Calculated properties

formula & symmetry & system & theory & remark & result \\
\hline
bond scission of adsorbed CH$_{3}$I that gives CH$_{3}$* and I* on platinum (111) & - & - & rev-vdW-DF2 & this method missed its lab check & energy barrier for the surface reaction from the adsorbed initial state 0.61 eV; transition-state energy relative to the gas-phase reactant -0.45 eV \\
the reaction Ir(acac)(CO)2(g) + B2H6(g) → Ir(s) + 3/2 C2H4(g) + 4 CO(g) + 1/2 H2(g) + 2 BH3(g) & - & acac: acetylacetonate & ωB97M-V with measured sublimation enthalpies & this method missed its lab check & Δ$_{r}$H(298 K) 4.82 eV \\
gaseous Ge(OMe)3 & - & name: trimethoxogermanium & binary-encounter-Bethe (BEB) theory on G0W0 levels//ωB97X-D3(BJ) & not checked against measurements & electron-impact ionisation rate coefficient for Maxwellian electrons at kT = 2 eV 3.8e-16 m³/s; electron-impact ionisation rate coefficient for Maxwellian electrons at kT = 3 eV 3.1e-15 m³/s; electron-impact ionisation rate coefficient for Maxwellian electrons at kT = 5 eV 2.1e-14 m³/s; electron-impact ionisation rate coefficient for Maxwellian electrons at kT = 10 eV 1.1e-13 m³/s \\
non-crystalline In–Ga–Zn oxide with [In]:[Ga]:[Zn] = 1:1:2 & - & O atom (bonded to 1 In, 1 Ga and 1 Zn; 3.61 Å from the defect) at an O vacancy (charge 0; the missing O was bonded to 2 Ga and 1 Zn; nearest metals Zn at 1.5 Å, Ga at 1.8 Å, Ga at 2.1 Å, Zn at 3.1 Å and Zn at 3.3 Å) & LAK on r²SCAN geometries & such values missed their lab check; a learned potential made the glass; includes a lasting rearrangement of the glass & oxygen-17 quadrupolar coupling C_Q -3.45 MHz \\
gas-phase protonolysis of MeCpPtMe3 by HCOOH, giving Pt(HCOO)(CH$_{3}$)$_{3}$ and MeCpH & - & MeCpH: 1-methylcyclopentadiene & ωB97X-D3(BJ) & - & ΔS$_{rxn}$ at 298 K and 1 bar 13.2 J/(mol K) \\
Ta- and N-doped o-Hf$_{0.5}$Zr$_{0.5}$O$_{2}$ (Pca2₁), Ta on 12.5% of cation sites and N on 6.25% of anion sites & - & unstressed, one Hf$_{14}$Zr$_{14}$Ta$_{4}$O$_{60}$N$_{4}$ special quasi-random structure, single-domain, long axis labelled 1, positive 3 along the polarization relative to the fluorite parent phase & PBEsol & not checked against measurements & piezoelectric constant e$_{33}$ -1.22 C/m2; piezoelectric constant e$_{31}$ -1.75 C/m2; piezoelectric constant e$_{32}$ -1.58 C/m2; piezoelectric constant e$_{15}$ -0.34 C/m2; piezoelectric constant e$_{24}$ 0.76 C/m2 \\
non-crystalline In–Ga–Zn oxide with [In]:[Ga]:[Zn] = 3:1:1 & - & O atom (bonded to 3 In; 3.69 Å from the defect) at an O vacancy holding one H (charge -1; as H on metal; the missing O was bonded to 2 In and 2 Zn; nearest metals Zn at 1.7 Å, In at 1.9 Å, Zn at 2.2 Å, In at 2.4 Å and Zn at 3.3 Å) & HSE06 on r²SCAN geometries & such values missed their lab check; a learned potential made the glass; it may ionize in a larger cell; metals trap two of the electrons, and in HSE06 such forms are almost never as stable as charge +1 & oxygen-17 quadrupolar coupling C_Q 5.35 MHz \\
4H-SiC & P63mc & P on C's site next to a vacancy of C, on the hexagonal site of C and the hexagonal site of C, net spin 1 μB at charge 0 and 0 μB at charge -1 & r²SCAN & one charge is never the lowest (negative U); this method missed its lab check & (1-/0) charge transition level above the VBM 1.78 eV; (1-/0) charge transition level below the CBM 0.82 eV \\